reaction Al(CH3CH(CH2)CH3)(dmap)* → Al(CH3CH(CH2)CH3)* + dmap* on Al/Cu-terminated η2-CuAl(001) (axes b < c < a), dmap: 1-dimethylamino-2-propoxide by RPBE//rev-vdW-DF2 (remark: DFT didn't follow the whole path) → activation energy (E$_a$) relative to the adsorbed reactant state 1.37 eV
CH$_4$(ads) → CH$_3$(ads) + H(ads) on the Ir(100) surface by r2SCAN+rVV10//rev-vdW-DF2 (remark: the same calculation in rev-vdW-DF2 missed its lab check) → activation energy (E$_a$) relative to the adsorbed reactant state 0.27 eV, apparent activation energy relative to the gas-phase reactant 0.07 eV
dissociation of adsorbed Si$_2$Cl$_6$ into adsorbed SiCl$_2$SiCl$_3$ and adsorbed Cl on the Si-terminated (10$\bar{1}$2) surface of NbSi$_2$ precovered with 7.8 Cl per nm², supercell area of 1.53 nm² by RPBE//rev-vdW-DF2 (remark: the surface itself rearranges; the layer rearranges into a lower form than its reference; counts from the reactant's rearranged layer; only an estimate, as no saddle converged; the reactant is unbound in this method, so this means little) → activation energy (E$_a$) relative to the adsorbed reactant state 3.70 eV
the reaction Hf(N(CH3)2)3(NH3)* → Hf(N(CH3)2)2(NH3)* + N(CH3)2* on Hf/N-terminated HfN(100) by r2SCAN+rVV10//rev-vdW-DF2 (remark: the same calculation in rev-vdW-DF2 missed its lab check) → activation energy (E$_a$) relative to the adsorbed reactant state 0.54 eV
bond scission in Co(CO)$_3$(NO)* to give Co(CO)$_2$(NO)* and CO* on the CoSi(100) slab terminated by Co and Si and precovered with silicon at 13.7 atoms/nm², supercell area of 1.17 nm² by RPBE//rev-vdW-DF2 (remark: an adsorbed state may be short-lived) → activation energy (E$_a$) relative to the adsorbed reactant state 0.46 eV
splitting of CH$_3$C(O)$_2$CC(O)O* into co-products CH$_3$C(O)O* and CC(O)O* on the (100) face of rhodium by r2SCAN+rVV10//rev-vdW-DF2 (remark: the same calculation in rev-vdW-DF2 missed its lab check) → activation energy (E$_a$) relative to the adsorbed reactant state 0.83 eV
reaction cyclo[CH2CH2CHCHCH]* → CpH* + H* on Al/Cu-terminated θ-CuAl2(101) by RPBE//rev-vdW-DF2 → activation energy (E$_a$) relative to the adsorbed reactant state 0.83 eV
formation of cyclo[CH$_2$CH$_2$CH$_2$CHCHCH]* and H* from cyclo[CH$_2$CH$_2$CH$_2$CH$_2$CHCH]* on the RuAl(110) facet with Al/Ru termination by rev-vdW-DF2 (remark: this method missed its lab check) → activation energy (E$_a$) relative to the adsorbed reactant state 0.17 eV, apparent activation energy relative to the gas-phase reactant -1.11 eV
reaction CoCp(CO)2* → Co(CO)2* + (Cp)* on Si-terminated CoSi2(111) precovered with 2.7 N(CH3)2 per nm², supercell area of 1.49 nm² by optB88-vdW//rev-vdW-DF2 (remark: the same calculation in rev-vdW-DF2 missed its lab check on clean surfaces' barriers; a lower path may have been missed; the saddle is mainly another motion than the bond's breaking; DFT didn't follow the whole path) → activation energy (E$_a$) relative to the adsorbed reactant state 1.00 eV, apparent activation energy relative to the gas-phase reactant -0.33 eV
H transfer from adsorbed CHC to the Mo/Si-terminated tetragonal MoSi$_2$(110) surface to give C2* and H* by RPBE//rev-vdW-DF2 → activation energy (E$_a$) relative to the adsorbed reactant state 1.12 eV
the reaction Mo(CH2CHCHCH2)3* → Mo(CH2CHCHCH2)2(CH2CHCHCH)* + H* on Mo(110) precovered with 11.4 O per nm², 1.75 nm² cell by rev-vdW-DF2 (remark: this method missed its lab check on clean surfaces' barriers; the layer has a lower arrangement that the search missed; a lower path may have been missed) → activation energy (E$_a$) relative to the adsorbed reactant state 0.67 eV
surface step SiH$_3$N(C(CH$_3$)(NCH$_3$))(CH$_3$)* → SiH$_2$N(C(CH$_3$)(NCH$_3$))(CH$_3$)* + H* on the Ni/Si-terminated NiSi(010) surface (axes b < a < c) by r2SCAN+rVV10//rev-vdW-DF2 (remark: the same calculation in rev-vdW-DF2 missed its lab check; it probably has a faster way to split) → activation energy (E$_a$) relative to the adsorbed reactant state 0.05 eV, apparent activation energy relative to the gas-phase reactant -2.45 eV
reaction Al(EtCp)(CH3)2* → Al(EtCp)(CH3)* + CH3* on Al/Ir-terminated IrAl(110) by rev-vdW-DF2 (remark: this method missed its lab check; an adsorbate's ring lies on the surface, and has nearly left its metal) → activation energy (E$_a$) relative to the adsorbed reactant state 0.31 eV
the reaction AlH(CH3)2Cl* → Al(CH3)2Cl* + H* on Al-terminated NiAl(100) by optB88-vdW//rev-vdW-DF2 (remark: the same calculation in rev-vdW-DF2 missed its lab check; a bond is so stretched that an adsorbate may be little more than its pieces) → activation energy (E$_a$) relative to the adsorbed reactant state 0.76 eV
CH$_3$NCH(ads) → CH$_3$NC(ads) + H(ads) on the Ni(111) surface by r2SCAN+rVV10//rev-vdW-DF2 (remark: the same calculation in rev-vdW-DF2 missed its lab check) → activation energy (E$_a$) relative to the adsorbed reactant state 0.74 eV
reaction Ru(CH2CHCHCH2)(PhEt)* → Ru(CH2CHCHCH2)* + PhEt* on Ru(10-11), PhEt: ethylbenzene by r2SCAN+rVV10//rev-vdW-DF2 (remark: the same calculation in rev-vdW-DF2 missed its lab check; an adsorbate's ring lies on the surface, and has nearly left its metal) → activation energy (E$_a$) relative to the adsorbed reactant state 0.07 eV